DFT results

Q: What does r2SCAN give for SnAlEu (space group P6_3/mmc)?
A: The n(Eu 5d) per atom summed over filled states is 1.7, the occupied Eu 5d band center relative to the Fermi level is -2.94 eV, the n(Eu 4f) per atom summed over filled states is 6.9, the occupied Eu 4f band center relative to the Fermi level is -0.44 eV, the n(Al 3p) per atom summed over filled states is 1.9 and the occupied Al 3p band center relative to the Fermi level is -3.30 eV.

Q: What does r2SCAN give for naumannite (silver selenide)?
A: The Ag-4d N(EF) per eV per Ag atom is 0.007 and the Se-4p N(EF) per eV per Se atom is 0.035.

Task: estimate the HSE06 result for InLaFr2Cl6 (space group Fm-3m).
Answer: computed electronic band gap 3.72 eV

Q: What does r2SCAN give for LaMg5Pd2 (space group Immm)?
A: The average Bader charge of La is 1.45 e, the average Bader charge of Mg is 1.13 e and the average Bader charge of Pd is -3.55 e.

Q: What does HSE06 give for CsKUCl6 (space group P-31c)?
A: The maximum absolute site-projected moment within U spheres is 1.88 μ_B.

Task: estimate the r2SCAN result for Zn5AgMg6 (space group Cmmm).
Answer: volume 17.5 Å^3/atom

Task: estimate the r2SCAN+rVV10 result for Nb3K2Cl9 (space group C2/m).
Answer: average Bader charge of K 0.87 e, average Bader charge of Nb 1.39 e and average Bader charge of Cl -0.66 e

Task: estimate the r2SCAN result for CuNi5 (space group Amm2).
Answer: average QTAIM atomic volume of Ni 10.7 Å3 and average QTAIM atomic volume of Cu 10.6 Å3

Q: What does r2SCAN + spin-orbit coupling give for BiTiNbO6 (space group P-31c)?
A: The VB spin splitting is 0.00 meV, the valence-band spin-splitting strength αv is 0.00 eV Å, the conduction band spin-splitting energy is 0.00 meV and the SOC-induced spin-splitting parameter α (conduction band) is 0.00 eV Å.

Q: What does r2SCAN give for Ag2CaS2 (space group P-3m1)?
A: The Pugh's ductility index (B/G) is 2.28, the longitudinal acoustic velocity is 4.51 km/s, the shear wave velocity is 2.37 km/s, the average speed of sound is 2.65 km/s, the Debye temperature θD is 288 K and the κ_min is 0.68 W m-1 K-1.

Task: estimate the r2SCAN result for Tb3SmLi4Se8 (space group R-3m).
Answer: electron DOS effective mass 1.0 m₀, 300 K effective density of conduction-band states NC 2.5e+19 cm^-3, energy of the next conduction band above the lowest one 0.00 eV, effective mass of holes 0.76 m₀, valence-band density-of-states effective mass 2.0 m₀ and Nv at 300 K 7.1e+19 cm^-3

Task: estimate the r2SCAN+U+rVV10 result for Fe2BiI8 (space group Cm).
Answer: Néel transition temperature 23 K, mean-field critical temperature 37 K, Weiss temperature θW -52 K, total magnon bandwidth W_mag 5.3 meV, maximum magnon velocity 2.6 km/s and lowest spin-wave speed c_min 1.5 km/s

Task: estimate the r2SCAN result for Ru2LaSiC (space group Cmcm).
Answer: ε2 at 3 eV excluding the intraband (Drude) term 17 and ε2 at 5 eV excluding the intraband (Drude) term 8.1

Task: estimate the r2SCAN result for Ga5Co2Y (space group Immm).
Answer: wavelength of the reflectance dip 530 nm and dip reflectivity R_dip 45 %

Q: What does r2SCAN+U+rVV10 give for V3K2Br8 (space group C2/m)?
A: The saturation magnetization is 0.089 T.

Q: What does r2SCAN give for CoGa2Se4 (space group I-4)?
A: The Néel transition temperature is 19 K, the mean-field critical temperature is 41 K and the Weiss temperature θW is -65 K.

Task: estimate the r2SCAN result for In3PdIr2Y3 (space group P-62m).
Answer: volume 21.3 Å^3/atom

Q: What does r2SCAN+rVV10 give for SBr3AsF6 (space group P2_1/c)?
A: The shortest As–F bond length is 1.73 angstrom and the shortest S–Br bond length is 2.16 angstrom.

Q: What does r2SCAN+rVV10 give for VCs2Se3 (space group Cmcm)?
A: The volume is 33.5 Å^3/atom.

Q: What does r2SCAN give for NiPt6Sb (space group Fmmm)?
A: The n(Ni 3d) per atom summed over filled states is 8.8, the occupied Ni 3d band center relative to the Fermi level is -1.79 eV, the n(Pt 5d) per atom summed over filled states is 9.0, the occupied Pt 5d band center relative to the Fermi level is -3.40 eV, the n(Sb 5s) per atom summed over filled states is 1.6 and the occupied Sb 5s band center relative to the Fermi level is -10.84 eV.

Task: estimate the r2SCAN+rVV10 result for C9H6FeO8 (space group P-1).
Answer: hole effective mass along a direction 22° from [101] 7.7 m₀ and hole effective mass along a direction 27° from [1−1−1] 16 m₀

Task: estimate the r2SCAN+rVV10 result for TbCeK2Te4 (space group P2/m).
Answer: electron DOS effective mass 9.6 m₀, 300 K effective density of conduction-band states NC 7.5e+20 cm^-3, ΔE to next CB (same spin) 0.00 eV, valence-band density-of-states effective mass 25 m₀, Nv at 300 K 3.2e+21 cm^-3 and VB1–VB2 splitting in the spin channel of the VBM 0.74 eV

Q: What does r2SCAN give for Pd8Ag (space group I4/mmm)?
A: The free-carrier plasma energy without interband screening is 5.76 eV, the lowest plasmon excitation energy is 7.55 eV, the −ε′/ε″ (633 nm) is 0.76, the absorptance averaged over the solar spectrum in the opaque limit is 27 %, the luminous transmittance of a 10 nm thick film is 24 % and the bandwidth of hyperbolic dispersion is 0.00 eV.

Task: estimate the r2SCAN result for CrAlIn2S6 (space group C2/c).
Answer: elastic stiffness constant C44 48.5 GPa, elastic stiffness constant C55 30.4 GPa, elastic stiffness constant C66 20.0 GPa, elastic stiffness constant C15 3.3 GPa, elastic stiffness constant C25 14.3 GPa and elastic stiffness constant C35 -12.1 GPa